{"formula": "SnGeSe4", "sg": "I-4", "case": "m/n superlattice, m = 3, n = 3", "xc": "r²SCAN+D3(BJ)", "remark": "doubtful: it includes the strain energy of another functional's geometry", "energy of formation [eV per atom]": -0.3}